First-principles data

- orthorhombic MoP in #62: GGA-PBEsol density 7.444 g cm⁻³, mean distance to the closest neighbouring atom 2.448 Å, cell length a 5.658 Å, b-axis length 3.199 Å, unit-cell parameter c 6.257 Å, mean distance d_avg of the 6 nearest atoms from the Mo site 2.485 Å; vs measured: MoP (hexagonal, P-6m2): density 7.34 g/cm³ (298 K)
- rhombohedral Si3Ge11 in #160: r²SCAN density 4.726 g cm⁻³, mean distance to the closest neighbouring atom 2.421 Å, cell length a 3.973 Å, unit-cell parameter c 68.11 Å, mean distance d_avg of the 4 nearest atoms from the Si site 2.417 Å
- rhombohedral GeSnC3 in #166: r2SCAN+rVV10 density 6.029 g cm⁻³, mean distance to the closest neighbouring atom 1.795 Å, cell length a 3.280 Å, unit-cell parameter c 40.32 Å, mean distance d_avg of the 3 nearest atoms from the Sn site 2.090 Å
- monoclinic Sb4Te4SeS in #10: r2SCAN+D3(BJ) density 6.060 g cm⁻³, mean distance to the closest neighbouring atom 2.952 Å, cell length a 7.230 Å, b-axis length 4.171 Å, unit-cell parameter c 10.36 Å, ∠(a, c) of the conventional cell 103.5 °
- orthorhombic WNbCSi in #25: r²SCAN density 9.665 g cm⁻³, mean distance to the closest neighbouring atom 2.311 Å, cell length a 2.854 Å, b-axis length 2.892 Å, unit-cell parameter c 6.596 Å, mean distance d_avg of the 2 nearest atoms from the Nb site 2.256 Å
- tetragonal Fe2CoNiPd4P4 in #121: r²SCAN density 8.601 g cm⁻³, mean distance to the closest neighbouring atom 2.225 Å, cell length a 5.089 Å, unit-cell parameter c 11.61 Å, average distance from Co to its 4 nearest neighbors 2.166 Å, average distance from Ni to its 4 nearest neighbors 2.232 Å
- monoclinic KTl2InBr4 in #10: r²SCAN density 4.975 g cm⁻³, mean distance to the closest neighbouring atom 3.310 Å, cell length a 8.146 Å, b-axis length 4.697 Å, unit-cell parameter c 8.158 Å, ∠(a, c) of the conventional cell 109.4 °
- rhombohedral Y6TeS12 in #148: GGA-PBEsol density 3.952 g cm⁻³, mean distance to the closest neighbouring atom 2.632 Å, cell length a 11.63 Å, unit-cell parameter c 11.26 Å, mean distance d_avg of the 7 nearest atoms from the Y site 2.777 Å
- tetragonal AlTiTa in #129: r²SCAN density 8.312 g cm⁻³, mean distance to the closest neighbouring atom 2.777 Å, cell length a 3.324 Å, unit-cell parameter c 9.249 Å, mean distance d_avg of the 13 nearest atoms from the Al site 2.967 Å
- InGa2AlP4 in P3m1: r²SCAN density 3.885 g cm⁻³, mean distance to the closest neighbouring atom 2.387 Å, cell length a 3.925 Å, unit-cell parameter c 12.98 Å, mean distance d_avg of the 4 nearest atoms from the P site 2.415 Å
- Heusler Co2MnGa, +1.6% [110] uniaxial strain: r²SCAN density 8.738 g cm⁻³, mean distance to the closest neighbouring atom 2.454 Å, shortest Ga–neighbor distance in the first coordination shell 2.453 Å, maximum distance from Ga to its first-shell neighbors 2.476 Å, average transverse strain -0.398 %
- orthorhombic In4NAs3 in #25: r²SCAN density 5.881 g cm⁻³, mean distance to the closest neighbouring atom 2.411 Å, cell length a 4.113 Å, b-axis length 8.327 Å, unit-cell parameter c 5.755 Å, avg. 1NN shell distance (In site) 2.429 Å
- orthorhombic Hg2Mg3S2Te3 in #44: r²SCAN density 5.146 g cm⁻³, mean distance to the closest neighbouring atom 2.632 Å, cell length a 4.416 Å, b-axis length 4.423 Å, unit-cell parameter c 30.43 Å, mean distance d_avg of the 4 nearest atoms from the Mg site 2.640 Å
- rhombohedral WTeO6 in #148: r²SCAN density 6.954 g cm⁻³, mean distance to the closest neighbouring atom 1.899 Å, cell length a 5.070 Å, unit-cell parameter c 13.11 Å, mean distance d_avg of the 6 nearest atoms from the W site 1.899 Å
- tetragonal Al2Se3 in #109: r²SCAN density 3.468 g cm⁻³, mean distance to the closest neighbouring atom 2.371 Å, cell length a 7.094 Å, unit-cell parameter c 11.07 Å, average distance from Al to its 4 nearest neighbors 2.412 Å; vs measured: Al2Se3 (α): density 3.91 g/cm³
- rhombohedral YAuOS in #166: r²SCAN density 7.945 g cm⁻³, mean distance to the closest neighbouring atom 2.437 Å, cell length a 3.841 Å, unit-cell parameter c 32.78 Å, mean distance d_avg of the 7 nearest atoms from the Au site 2.764 Å